Calculated properties

At the rev-vdW-DF2 level, an ultrathin sheet of BSb (boron antimonide) (bilayer, parallel stacking, Sb over Sb) shows a lattice constant a of 3.719 Å, a mean distance to the nearest neighbour of 2.150 Å, a height between the outermost atoms of 4.645 Å and a spacing of the two layers' centres of 4.533 Å. At the PBE+D3(BJ) level, a sheet of MoSSe (two layers, parallel, S over a hollow) shows a lattice constant a of 3.216 Å, a mean distance to the nearest neighbour of 2.446 Å, a height between the outermost atoms of 9.462 Å and a spacing of the two layers' centres of 6.219 Å. According to PBE+D3(BJ), ZrSnS3Se (space group P3m1) has a lattice constant a of 3.680 Å, a lattice constant c of 11.78 Å, a density of 4.630 g/cm³, a mean distance to the nearest neighbour of 2.591 Å and a mean distance from Zr to its 6 nearest neighbours of 2.620 Å. According to PBE, orthorhombic PtNiSi2 (space group No. 31) has a lattice constant a of 3.505 Å, a lattice constant b of 5.410 Å, a lattice constant c of 5.857 Å, a density of 9.268 g/cm³, a mean distance to the nearest neighbour of 2.367 Å and a mean distance from Pt to its 10 nearest neighbours of 2.608 Å.